Simulation summary

- monoclinic NbOBrF₂ (Cm): HSE06 theoretical direct band gap 3.01 eV
- monoclinic potassium sodium niobium oxide KNa₂NbO₄ (Pc): r2SCAN E_form -2.37 eV/atom
- Mn6PtAu2 (I4/mmm): r2SCAN mean atomic volume 15.3 Å³/atom
- tetragonal lithium bismuth fluoride LiBiF₆ (P4₂/m): r2SCAN magnetic moment 0.00 μB per atom
- monoclinic strontium lanthanum iron oxide SrLa₃Fe₄O₁₂ (P2₁/m): r²SCAN+U mean atomic volume 12.0 Å³/atom
- orthorhombic lithium bismuth oxide LiBiO₂ (Iba2): r2SCAN magnetic moment 0.00 μB per atom
- tetragonal Fe₂Co₄NiCu intermetallic (I4/mmm): r2SCAN mean atomic volume 11.2 Å³/atom
- fluorite-type RhH₂: r2SCAN magnetic moment 0.00 μB per atom